{"formula": "ordered In0.5Ga0.5Se", "case": "two-dimensional structure, in-plane εxx = εyy = -0.75%", "xc": "DFT (PBEsol)", "remark": "without LO-TO splitting", "highest Γ-point phonon frequency [1/cm]": 276}
{"formula": "BiSbTe3", "sg": "Cc", "xc": "SevenNet-l3i5 (machine-learned potential)", "incompressibility [GPa]": 16}
{"formula": "PtCo3Si4", "sg": "R3", "xc": "GFN1-xTB (tight binding)", "mean atomic volume [A^3/atom]": 12.6}
{"formula": "ordered YSc0.5In0.5N2", "sg": "I-4m2", "xc": "DFT (PBEsol)", "mean atomic volume [A^3/atom]": 13.2}